tetragonal Ti<sub>4</sub>Ru<sub>5</sub>Al(1 0 1) surface in P4/mmm, #123, 8.9 Å thick film by DFT (r2SCAN) → surface energy γ 3.1 J m⁻²
Ga2Al3N5 in I4/mmm, (110) surface, 8.2 Å film by r2SCAN+rVV10 (remark: doubtful: it includes the strain energy of another functional's geometry) → surface energy γ 1.6 J m⁻²